- LaCuGe3 [I4mm]: PET-OMat-S (machine-learned potential) C44 29.90 GPa, VRH Poisson's ratio 0.353, vL (polycrystal) 3.998 km s⁻¹, vt (polycrystal) 1.907 km s⁻¹, Debye temperature (elastic) 235.2 K